Computed values

DFT-r2SCAN run on Fe₃Al₄ (I4/mmm, No. 139) finished: unscreened Drude plasma energy = 3.60 eV, lowest bare plasma energy over all polarisations = 3.34 eV, lowest-energy plasmon = 19.37 eV, solar absorptance of an opaque sample = 50 %, light transmittance τ_v of a 10 nm layer = 21 %, width of the energy range where the principal components of Re ε differ in sign = 0.00 eV
DFT-r2SCAN run on Li₂Mg₂IrAuIn₂ (P4̄m2, No. 115) finished: unscreened Drude plasma energy = 6.32 eV, lowest bare plasma energy over all polarisations = 5.93 eV, lowest-energy plasmon = 12.82 eV, −Re(ε)/Im(ε) at a wavelength of 633 nm = 1.7, solar absorptance of an opaque sample = 29 %, light transmittance τ_v of a 10 nm layer = 56 %
r²SCAN+rVV10 run on BaPt₂SnBi (P2₁/m, No. 11) finished: unscreened Drude plasma energy = 4.28 eV, lowest bare plasma energy over all polarisations = 3.44 eV, lowest-energy plasmon = 11.61 eV, −Re(ε)/Im(ε) at a wavelength of 633 nm = 0.39, solar absorptance of an opaque sample = 44 %, light transmittance τ_v of a 10 nm layer = 38 %
DFT-r2SCAN run on Mg₃AgGa (C2/m, No. 12) finished: unscreened Drude plasma energy = 6.02 eV, lowest bare plasma energy over all polarisations = 5.50 eV, lowest-energy plasmon = 11.39 eV, −Re(ε)/Im(ε) at a wavelength of 633 nm = 1.1, solar absorptance of an opaque sample = 19 %, light transmittance τ_v of a 10 nm layer = 15 %